We ran r²SCAN on GaAuTeS (Pna21) and found that its net magnetic moment μ is 0.0 μ_B/atom.
We ran r²SCAN on V2Be3O8 (R3) and found that its net magnetic moment μ is 0.0 μ_B/atom.
We ran r2SCAN+rVV10 on OsTaAs (Pnma) and found that its net magnetic moment μ is 0.0 μ_B/atom.
We ran r²SCAN on Pd4Ni4Co (I4/mmm) and found that its net magnetic moment μ is 0.7 μ_B/atom.
We ran r2SCANh on Sn3Zn2O8 (C2/m) and found that its net magnetic moment μ is 0.0 μ_B/atom.
We ran r²SCAN on PtPdTe2 (P-3m1) and found that its net magnetic moment μ is 0.0 μ_B/atom.
We ran r2SCAN+rVV10 on Sn4S5 (P213) and found that its net magnetic moment μ is 0.0 μ_B/atom.
When PtGeS (Pca21) is calculated with r2SCAN+rVV10, the net magnetic moment μ is 0.0 μ_B/atom.
We ran HSE on ZnRu3Si4 (P-4n2) and found that its net magnetic moment μ is 0.0 μ_B/atom.
When Al3Fe4Ge (P4/mmm) is calculated with r²SCAN, the net magnetic moment μ is 0.0 μ_B/atom.
When Li2O2 (Pnnm) is calculated with r²SCAN, the net magnetic moment μ is 0.0 μ_B/atom.
When Y3C (Immm) is calculated with rev-vdW-DF2, the net magnetic moment μ is 0.0 μ_B/atom.
We ran r²SCAN on Mg7Sc3N2 (P63/mmc) and found that its net magnetic moment μ is 0.0 μ_B/atom.
We ran r2SCAN+rVV10 on CdTeSe (P213) and found that its net magnetic moment μ is 0.0 μ_B/atom.
We ran r²SCAN on HfTiPt4Zn2 (P4/mmm) and found that its net magnetic moment μ is 0.0 μ_B/atom.
We ran r²SCAN on ordered In0.25Ga0.75N (P63mc) and found that its net magnetic moment μ is 0.0 μ_B/atom.
When ordered Ba1.5Sr0.5ScTaO6 (P21/m) is calculated with r²SCAN, the net magnetic moment μ is 0.0 μ_B/atom.
When SnCaN2 (R-3m) is calculated with r²SCAN, the net magnetic moment μ is 0.0 μ_B/atom.
When La3Th (Pm-3m) is calculated with r²SCAN, the net magnetic moment μ is 0.0 μ_B/atom.
When CsGeTe2 (P21/c) is calculated with r2SCAN+rVV10, the net magnetic moment μ is 0.0 μ_B/atom.
When In2BaP2 (P63/mmc) is calculated with r2SCAN+rVV10, the net magnetic moment μ is 0.0 μ_B/atom.
We ran r²SCAN on Sc2O2S (P-3m1) and found that its net magnetic moment μ is 0.0 μ_B/atom.
We ran r²SCAN on AlInO3 (R3c) and found that its net magnetic moment μ is 0.0 μ_B/atom.
We ran r²SCAN on MgGa4Al3 (P4/mmm) and found that its net magnetic moment μ is 0.0 μ_B/atom.